Computed values

| compound | space group | system | functional | N(E) within ~0.4 eV of EF [states/eV per atom] | strain-induced change in total energy [meV atom⁻¹] | uniaxial stress (+ tensile, − compressive) [GPa] |
|---|---|---|---|---|---|---|
| TiTaC2 | P2/m | +1.5% uniaxial strain along [001] | r²SCAN | 0.273 | 3.657 | 7.396 |